Calculated properties

an isolated pair of neutral F and Sb atoms, lowest electronic state found, classical scattering by the repulsive part of the potential, by centre-of-mass energy
functional: scalar-relativistic CCSD(T)
remark: not checked against measurements
momentum-transfer cross section at 100 eV: 3.25 Å²
momentum-transfer cross section at 300 eV: 1.96 Å²
momentum-transfer cross section at 1000 eV: 0.960 Å²
momentum-transfer cross section at 3000 eV: 0.446 Å²

single gas-phase pair of neutral Mo and Te atoms, CM-frame energies, classical scattering off the repulsive wall of the lowest electronic state found
functional: scalar-relativistic r2SCAN
remark: not checked against measurements
momentum-transfer cross section at 100 eV: 5.57 Å²
momentum-transfer cross section at 300 eV: 3.50 Å²
momentum-transfer cross section at 1000 eV: 1.91 Å²
momentum-transfer cross section at 3000 eV: 1.04 Å²

single gas-phase pair of neutral Rb and Xe atoms, CM-frame energies, classical scattering off the repulsive wall of the lowest electronic state found
functional: scalar-relativistic r2SCAN
remark: not checked against measurements
momentum-transfer cross section at 100 eV: 6.20 Å²
momentum-transfer cross section at 300 eV: 3.60 Å²
momentum-transfer cross section at 1000 eV: 1.89 Å²
momentum-transfer cross section at 3000 eV: 0.991 Å²

single gas-phase pair of neutral Sr and Nb atoms, CM-frame energies, classical scattering off the repulsive wall of the lowest electronic state found
functional: scalar-relativistic LDA
remark: not checked against measurements
momentum-transfer cross section at 100 eV: 4.85 Å²
momentum-transfer cross section at 300 eV: 3.07 Å²
momentum-transfer cross section at 1000 eV: 1.65 Å²
momentum-transfer cross section at 3000 eV: 0.855 Å²